{"compound": "amorphous In-Ga-Zn oxide (In:Ga:Zn = 2:1:3)", "system": "Zn atom (neighbours O at 1.88, 1.91, 1.94 and 2.12 Å; nearest metal Ga at 2.88 Å; 2.39 Å from the defect) at interstitial H (charge +1; as a hydroxyl; nearest metals Zn at 2.4 Å, Zn at 2.4 Å, In at 2.7 Å, In at 2.8 Å and In at 2.8 Å)", "method": "LAK ΔSCF on r²SCAN geometries", "remark": "not checked against measurements; a learned potential made the glass; without the cell's charged background, about 0.2 eV higher per unit of positive charge", "Zn 2p XPS binding energy shift vs. the mean over Zn atoms in the defect-free film [eV]": 0.07}
{"compound": "gas-phase abstraction Ru(cymene)(chd) + H → Ru(cyclo[CH2CHCHCHCHCH])(cymene) + H2", "system": "chd: 1,3-cyclohexadiene, cymene: p-cymene", "method": "transition-state theory with Eckart tunneling on ωB97M-V//ωB97X-D3(BJ)", "remark": "not checked against measurements", "log₁₀ of the rate coefficient in cm³ molecule⁻¹ s⁻¹ at 100 °C in the high-pressure limit": -13.0, "log₁₀ of the rate coefficient in cm³ molecule⁻¹ s⁻¹ at 200 °C in the high-pressure limit": -12.6, "log₁₀ of the rate coefficient in cm³ molecule⁻¹ s⁻¹ at 300 °C in the high-pressure limit": -12.3, "log₁₀ of the rate coefficient in cm³ molecule⁻¹ s⁻¹ at 400 °C in the high-pressure limit": -12.0}
{"compound": "interstitial H near the interface of amorphous HfO2 on amorphous In3GaZn2O8", "system": "6.2 Å into the amorphous HfO2 from interface 2, bonded to 1 O at charge +1, bonded to 3 Hf at charge -1", "method": "HISS", "remark": "one site in one model; one charge is only metastable; the H stays a proton, with its electrons on the stack's own atoms; a charge may be bound only by the small cell; the same calculation in HSE06 missed its lab check", "trap energy ET − EV for the +1/0 transition, with respect to the a-In₃GaZn₂O₈ valence band [eV]": 6.62}
{"compound": "interstitial hydrogen in amorphous indium zinc oxide (In:Zn = 2:1)", "system": "sample #6 (168 atoms), Fermi level at the CBM, relative to ½H₂", "method": "HISS", "remark": "a learned potential made the glass; not checked against measurements", "formation energy at the most stable site in charge state +1 [eV]": -0.87, "defect formation energy at the lowest-energy site (q = -1, only the hydride counted for q = -1) [eV]": 0.82}